DFT results

HSE gives a Hf vacancy in polar orthorhombic HfO2 in Pca21 (net spin 0 μB at charge -2 and 1 μB at charge -3, in a metastable form at charge -2) (remark: a lower electronic state was found; one charge is never the lowest (negative U); one vibration describes it poorly; such values missed their lab check) a Huang Rhys factor (charge -2, from the geometry of charge -3) of 59, an effective phonon energy (charge -2, along the -2/-3 configuration coordinate) of 35 meV, a Huang Rhys factor (charge -3, from the geometry of charge -2) of 190 and an effective phonon energy (charge -3, along the -2/-3 configuration coordinate) of 24 meV.